First-principles data

β-Si3N4 (P63/m), interstitial Ta, net spin 3 μB at charge +2 and 2 μB at charge +1 | r2SCAN meta-GGA (remark: such values missed their lab check) | spectral width of the emission at T = 0 K (e⁻ capture, initial q = +2): 0.51 eV | PL band width W(0 K) for hole capture by the +1 state: 0.55 eV
reaction of HCl with Y(OH)2(H2O)–OY(OH)2(H2O) (model compound for Y2O3) that cleaves the Y–O linkage in aqueous solution, 3 extra explicit H2O, [preassociated etchant] = 1 M, via initial coordination of the entering group to the metal | PBE0-D3(BJ)/SMD//B3LYP-D4 (remark: this method missed its lab check; the metal has fewer neighbors than in many solids, so may react far more easily than its film; the metal may hold too few waters; ωB97M-V's barriers on metals are below measured ones; forms with a further bridge, which can be much lower, were left out) | log₁₀(k_TST/s⁻¹) per bond (25 °C, [preassociated etchant] = 1 M): 5.1
reaction N2H4* → 2 NH2* on Ir(111) precovered with 1.9 hfac per nm², 1.61 nm² cell, hfac: hexafluoroacetylacetonate | harmonic transition-state theory on RPBE//rev-vdW-DF2 (remark: the layer rearranges into a higher form than its reference, and a lower one may exist; the barrier may be too low, as DFT didn't follow the whole path) | log10 of the backward rate constant in site⁻¹ s⁻¹ at 300 °C and unit coverages: 7.1
ruthenium (P63/mmc), cleavage along a (0001) plane doped with Fe at Ru sites, 3.95 Fe atoms/nm² (1 per 4 primitive surface cells), charge-neutral supercell, cleaved between atomic layers 2.13 Å apart | r2SCAN meta-GGA | max. atomic magnetic moment (rigid opening displacement δ = 0.25 Å): 2.99 μB | max. atomic magnetic moment (rigid opening displacement δ = 0.45 Å): 3.07 μB | max. atomic magnetic moment (rigid opening displacement δ = 0.54 Å): 3.09 μB | max. atomic magnetic moment (rigid opening displacement δ = 0.65 Å): 3.12 μB | max. atomic magnetic moment (rigid opening displacement δ = 0.9 Å): 3.15 μB | max. atomic magnetic moment (rigid opening displacement δ = 1.4 Å): 3.18 μB
glassy Ga2O3, O atom (bonded to 3 Ga at 1.82 to 1.94 Å), melt-quench model no. 5, without defects | r2SCAN with semicore states (remark: such values missed their lab check; a learned potential made the glass) | ¹⁷O quadrupolar coupling constant C_Q: 5.59 MHz
ordered Ge0.25Si0.75 (P-4m2), yttrium on the silicon site, ordered alloy, host site 2g (neighbors: 2 × Si, 2 × Ge, ⟨d⟩ = 2.38 Å) | r2SCAN with HSE06 band edges (remark: a charge may not be stable; unreliable, as a larger cell changes the relaxation energy greatly; this method missed its lab check on levels) | Franck–Condon relaxation energy on electron trapping by the 0 charge state: 0.59 eV
reaction FeCl2(CO)2(g) + e⁻ → FeCl(CO)2(g) + Cl⁻(g) | CCSD(T)//ωB97X-D3(BJ) (remark: not checked against measurements; a ground state's spin is unsure) | thermochemical onset at 0 K: -0.02 eV
wurtzite-structure CdSe (P6₃mc) with an I concentration of 1.1×10²¹ cm⁻³, i.e. 6.25% of the Se replaced, periodic doping, neutral charge state, lattice vectors held at pristine r2SCAN+rVV10 values, SOC off | TASK on r2SCAN geometries (remark: the same calculation in HSE06 missed its lab check) | electron optical mass parallel to c for the rigid-band host at equal carrier concentration: 0.441 m0 | conductivity effective mass perpendicular to c (pristine host, rigid-band model, same electron density): 0.492 m0
non-crystalline InGaZnO4 carrying 6.9 OH per nm² of surface, C atom (in a molecule with no bond to the surface; bonded to H, 2 C and Ru; one of 10 alike) of intact adsorbed RuCp2, coverage 0.86 × 10¹⁴ cm⁻² | HSE06 ΔSCF on r2SCAN+rVV10 geometries (remark: its lab check passed, but had no case like this; one small patch, and a learned potential made the glass; the surface is metastable, as it has a lower form) | BE(C 1s) relative to E_vac of the surface prior to adsorption (single-line experimental calibration): 289.71 eV
clean InAs(110) surface, surface In atom (bonded to 3 As, and to C of the adsorbate; 0.1 Å below the adsorbate-free surface's top heavy atom) beside the adsorbed product of the step ZnEt2 → ZnEt* + Et*, coverage 0.64 × 10¹⁴ cm⁻² | r2SCAN on r2SCAN+rVV10 geometries (remark: the product may have lower forms) | Q_Bader of In (ground state): 0.92 e | Bader charge on In in the core-hole state, including the charge of the hole: 1.05 e
(101) face of α-cristobalite (SiO2) bearing 4.9 single silanols (≡Si–OH) per square nanometre, reaction O-Si(SiCl3)Cl2* + OH → O-Si(SiCl3)Cl(OH)* + Cl (ligand's substitution by a radical; following O-H* + Si2Cl6 → O-Si(SiCl3)Cl2* + HCl; the grafted Si is bonded to one O of the surface; SiCl3 = trichlorosilyl), computational cell spanning 1.63 nm^2 | transition-state theory on HSE06-D3(BJ)//r2SCAN+rVV10 with a CCSD(T) cluster correction (remark: not checked against measurements; a barrierless path may exist) | log10 of the number of barrier crossings per second per free site from the gas at 1 Torr and 100 °C: 0.6 | log10 of the number of barrier crossings per second per free site from the gas at 1 Torr and 200 °C: 1.1 | log10 of the number of barrier crossings per second per free site from the gas at 1 Torr and 300 °C: 1.4 | log10 of the number of barrier crossings per second per free site from the gas at 1 Torr and 400 °C: 1.6
N diffusion along the coincidence interface of Ir(111) with N-terminated wurtzite AlN(000-1), 4:3 coincidence cell, rotation angle 30°, AlN strained by 1% and 1% | RPBE (remark: the same calculation in r2SCAN missed its lab check; an idealized interface) | N interstitial migration barrier along [-101]: 0.84 eV | N interstitial migration barrier along [1-21]: 0.84 eV
(2×1)-reconstructed Si0.5Ge0.5(100) with each dimer atom capped by a single Cl, surface Si atom (bonded to Si and 2 Ge, and to F of the adsorbate; 3.3 Å below the adsorbate-free surface's top heavy atom) beside reacted NF3 (split into FN (on Ge and Si), F (on Si) and F (on Ge)), coverage 0.82 × 10¹⁴ cm⁻² | r2SCAN on r2SCAN+rVV10 geometries (remark: one random arrangement of the alloy; other products may be lower) | Q_Bader of Si (ground state): 0.98 e | Bader charge on Si in the core-hole state, including the charge of the hole: 0.12 e
interstitial oxygen near the 4H-SiC(0001)/Al2O3 interface, d = 0.5 Å into a-Al2O3, interface 2 (4H-SiC C face, (000-1)), 3Al bonded at charge 0, 4Al bonded at charge -2 | HISS (remark: one site in one model; includes a wider rearrangement of the stack; the defect moves or rebonds away from this site; not converged with the cell's size; its depth differs with its charge; the same calculation in HSE06 missed its lab check) | defect level (0/-2) above EV of 4H-SiC: 1.62 eV
amorphous In-Ga-Zn oxide (In:Ga:Zn = 2:3:1), O atom (neighbours Ga at 1.84 Å (which has 5 O), Ga at 1.87 Å (4 O)), defect-free, quenched sample 5, 1 eV broadening, energy scale calibrated to ZnO's measured peak | r2SCAN with a full core hole (remark: not checked against measurements; a learned potential made the glass) | O K-edge XAS peak cross-section (1st of 3 peaks): 1.38 Mb | σ_peak (O K-edge, 2nd of 3 peaks): 0.43 Mb | O K-edge XANES intensity at the top of peak 3 of 3 (as a cross section): 0.38 Mb
unfunctionalized (10-10) face of ZnO in the wurtzite structure, surface Zn atom (bonded to 3 O, and to F of the adsorbate; 0.2 Å above the adsorbate-free surface's top heavy atom; one of 2 alike) beside reacted ClF3 (split into ClF2 (on O and Zn) and F (on Zn)), coverage 0.75 × 10¹⁴ cm⁻² | PBEsol ΔSCF on r2SCAN+rVV10 geometries (remark: its lab check passed, but had no case like this; other products may be lower) | zinc 2p3/2 core-electron binding energy shift (ΔCEBE) from the same level in the substrate: 0.75 eV
initially bare monoclinic HfO2(-111), then modified (O replaced by S: 0.8 per nm²), recoil ejection of Hf from the surface, kick along the outward normal to the Hf atom, which has 5 Hf-O and 1 Hf-S bonds to the surface and lies 1.13 Å below the highest atom, 1.31 nm² cell at 0 K, one trajectory after a recoil of 17.93 eV, the departing fragment being the kicked atoms with any ligands that hung on them, less any that have broken away | r2SCAN molecular dynamics | elevation gain of the departing fragment at 13.46 fs: 0.58 Å | elevation gain of the departing fragment at 24.7 fs: 1.03 Å | elevation gain of the departing fragment at 39.48 fs: 1.56 Å | elevation gain of the departing fragment at 53.08 fs: 2.00 Å | elevation gain of the departing fragment at 70.91 fs: 2.51 Å | elevation gain of the departing fragment at 94.83 fs: 3.02 Å
N_O with added H near the a-HfO2/a-InGaZn4O7 interface, distance from interface 1 into the amorphous InGaZn4O7: 0.5 Å | HISS (remark: one site in one model; the defect moves or rebonds away from this site; its depth differs with its charge; the passivant doesn't stay bonded at the defect; includes a wider rearrangement of the stack; not checked against measurements) | E_reaction (passivation, H2 reservoir) at EF = E_midgap of amorphous InGaZn4O7, negative for exothermic: -1.26 eV
the gas-phase dissociation Fe(iPr-amd)2⁻ → Fe(iPr-amd) + iPr-amd⁻, iPr-amd: N,N'-diisopropylacetamidinato | ωB97M-V//ωB97X-D3(BJ) (remark: not checked against measurements; a ground state's spin is unsure; more diffuse functions might bind the anion more; the ion is at best metastable) | ΔE_diss(0 K): 2.27 eV
clean NiAl(110) surface, surface Ni atom (bonded to 6 Al and 4 Ni, and to Mg of the adsorbate; 0.1 Å below the adsorbate-free surface's top heavy atom; one of 2 alike) beside adsorbed MgCp2 (with a ligand detached from its metal), coverage 1.08 × 10¹⁴ cm⁻² | r2SCAN on r2SCAN+rVV10 geometries (remark: partly dissociated, with a bond stretched by over 18%) | Q_Bader of Ni (ground state): -1.88 e | Bader charge on Ni in the core-hole state, including the charge of the hole: -1.01 e | range of initial-state Ni 2p3/2 core-level shifts among like atoms (max − min): 0.10 eV
reaction Hf(N(CH3)2)4* + H* → Hf(N(CH3)2)3* + HN(CH3)2* on Hf/N-terminated HfN(100) | rev-vdW-DF2 (remark: the saddle is only one stage's, and another may be higher; DFT didn't follow the whole path) | hafnium-nitrogen distance in the activated complex (bond being broken): 2.26 Å | N–H distance in the transition state, forming bond: 1.25 Å | rigid-slab imaginary frequency at the first-order saddle point, given as a positive number: 1144 cm^-1 | net Bader charge of the adsorbate at the transition state: -0.54 e | ΔZPE‡ (forward): 0.03 eV
AlH(CH3)2/CoAl(110) adsorption system (Al/Co-terminated, 6.6 CH3/nm² preadsorbed), periodic surface cell of 0.91 square nanometres | rev-vdW-DF2 (remark: a rough estimate, and no saddle) | energy required to push the molecule through the adsorbed layer, relative to the gas: 0.31 eV
P on Si's site with added H near the interface of SiO2 on the polar faces of 4H-SiC, 3.2 Å into the 4H-SiC from interface 1, the Si face, (0001), of 4H-SiC against SiO2 | HSE06 hybrid DFT (remark: one site in one model; the passivant doesn't stay bonded at the defect) | net magnetic moment (spin only) in charge state +2: 0.00 μB
Al at the Ru(0001)/N-terminated wurtzite AlN(000-1) coincidence interface, Γ = 1/0.76 atoms/nm², 4:3 interface supercell, twisted by 30°, AlN lattice strained 0.5% and 0.5% | DFT (PBEsol) (remark: not checked against measurements; an idealized interface, with no sites tried inside the AlN) | energy change on moving the solute from a substitutional site in bulk Ru to the most stable segregation site: -0.71 eV
amorphous indium-gallium oxide (1:5 In:Ga), O atom (bonded to 1 In and 2 Ga at 1.85 to 2.16 Å), melt-quench model no. 6, without defects | LAK on r2SCAN geometries (remark: such values missed their lab check; a learned potential made the glass) | ¹⁷O quadrupolar coupling constant C_Q: 5.11 MHz
ordered ZnSe0.25S0.75 (P-43m), fluorine on the sulfur site, ordered alloy, elemental reference states for all atomic chemical potentials | rev-vdW-DF2 with HSE06 band edges (remark: not checked against measurements) | defect formation energy with EF halfway between the VBM and CBM: -0.94 eV | ground-state defect charge for EF − EV = Eg/2: 1 e
amorphous In-Ga-Zn oxide (In:Ga:Zn = 1:4:1), O atom (bonded to 1 In, 2 Ga and 1 Zn; 3.97 Å from the defect) at interstitial H (charge -1; as a hydroxyl; nearest metals Ga at 2.4 Å, Zn at 2.5 Å, Ga at 2.8 Å, In at 2.8 Å and Zn at 3.0 Å) | r2SCAN meta-GGA (remark: not checked against measurements; a learned potential made the glass; metals trap two of the electrons, and in HSE06 such forms are almost never as stable as charge +1; without the cell's charged background, about 0.2 eV higher per unit of positive charge; with the core hole its sign may differ) | initial-state ΔBE(O 1s) vs. the O mean in the defect-free film: 0.04 eV | initial-state ΔBE(O 1s) vs. the same atom without the defect: -0.07 eV
gas-phase dissociative ionization e⁻ + HfBr(NMe2)2 → HfBr(NMe2) + NMe2⁺ (rearranged) + 2 e⁻ | PBE0-D3(BJ)//ωB97X-D3(BJ) (remark: not checked against measurements; the spin-orbit correction may lower a closed shell slightly too much) | thermochemical onset at 0 K: 9.81 eV
the reaction Hf(MeCp)2* → Hf(MeCp)* + (MeCp)* on Si-terminated HfSi(210) (axes b < c < a) | optB88-vdW//rev-vdW-DF2 (remark: the same calculation in rev-vdW-DF2 missed its lab check) | activation energy from the adsorbed reactant: 0.70 eV
crystalline Si3Ge (P-4m2) with 3.8×10²⁰ cm⁻³ of N impurities at 3.12% Ge-site occupancy, ordered alloy, neutral dopants (periodic supercell), pristine r2SCAN lattice, site symmetry Cs, spin-orbit coupling excluded | r2SCAN meta-GGA (remark: not checked against measurements; another form is close in energy, and other methods may prefer it) | total magnetization per dopant atom: 1 μB | local magnetization on N: 0.06 μB | magnetic moment μNN on the neighbors of N: 0.23 μB
amorphous indium-gallium oxide (2:1 In:Ga), Ga atom (bonded to 4 O; 3.95 Å from the defect) at an O vacancy holding one H (charge +1; as H on metal; the missing O was bonded to 4 In; nearest metals In at 2.1 Å, In at 2.1 Å, In at 2.4 Å, In at 2.5 Å and Ga at 3.4 Å) | r2SCAN meta-GGA (remark: not checked against measurements; a learned potential made the glass; without the cell's charged background, about 0.2 eV higher per unit of positive charge; with the core hole its sign may differ) | initial-state ΔBE(Ga 1s) vs. the Ga mean in the defect-free film: -0.14 eV | initial-state ΔBE(Ga 1s) vs. the same atom without the defect: 0.35 eV
unbroken Si-O bond near the SiO2-on-Si(001) interface, 0.7 Å into the amorphous SiO2 from interface 1, total charge 0, reaction: among the atoms of Si-O + HF, a step that breaks F-H and forms Si-F and O-H | HSE06 + transition-state theory with a kT/h prefactor (remark: one path at one site in one model; a more direct path may be much lower; the reactants have a lower arrangement; not checked against measurements) | lg(kf/s⁻¹), ZPE-corrected, at 125 °C: 2.5 | lg(kf/s⁻¹), ZPE-corrected, at 400 °C: 7.0